Calculated properties

At the hybrid DFT (HSE06) level, MgSnN2 in Cm shows a mean distance from Sn to its 4 nearest neighbours of 2.071 Å.